We ran RPBE on rescaled PBEsol geometries on the ledge along [1-10] on the (110)-oriented surface of NiAl (nickel monoaluminide) (Pm-3m) (unreconstructed single-layer step, vicinal (5 5 -1) surface, terrace width 14.3 Å, second most stable edge termination in PBEsol at mid-range chemical potentials, lowest-coordinated atom Ni (CN 7), deficit of 0.5 Al atoms per period relative to bulk and terraces) (remark: the same calculation in r2SCAN+rVV10 missed its lab check) and found that its formation energy per step period at the center of the chemical potential range bounded by the pure elements is 697 meV, its formation energy per unit length of step edge (chemical potentials centered between the pure-element bounds) is 169.0 meV/Å, its ledge energy per edge period in equilibrium with a pure nickel reservoir is 375 meV and its ledge energy per edge period in equilibrium with a pure aluminum reservoir is 1019 meV.

We ran r²SCAN on HSE06 geometries on the V_Ga defect in 3C-gallium monophosphide (charge -2, spin 1/2, about C3v symmetry, nucleus: Ga with 4 P at 2.36 to 2.39 Å, 2.36 Å from the atom with the most spin, mean of 3 alike) (remark: the isotropic part lacks core polarization; in a test radical the isotropic part was over 25% off the all-electron value) and found that its ⁶⁹Ga isotropic hyperfine coupling is -35.5 MHz and its anisotropic part (A∥ − a_iso)/2 of the ⁶⁹Ga hyperfine interaction is 2.08 MHz.

We ran ωB97M-V/C-PCM//B3LYP-D4 on the aqueous Si(SiH3)3–Cl + F⁻ reaction (Si–Cl scission, cluster model of Si after halogen etching) (no further explicit waters, etchant at 1 mol/L, direct path with no adduct) (remark: this method missed its lab check; rough, as its top isn't a saddle; with so few waters the separated reactants lie too high, so the etchant seems too reactive) and found that its Δ‡G at 25 °C (greatest increase from the reactants or any preceding local minimum) is 20.1 kJ/mol and its lg(k/s⁻¹) per bond from Eyring theory at 25 °C and c(etchant) = 1 mol/L is 9.3.

When the model's 8 Pt atoms bonded to nine Pt and one Al in the electrode in a stack of amorphous Al2O3 between Pt(111) electrodes is calculated with PBEsol on r²SCAN geometries (remark: atoms' shifts narrowly missed their lab check; one small model of the interface), the mean initial-state Pt 4f BE shift vs. the mean BE inside the electrode is -0.34 eV, the Pt 4f ΔBE (initial state, min) vs. the electrode-interior average is -0.43 eV and the max. initial-state Pt 4f BE shift vs. the mean BE inside the electrode is -0.28 eV.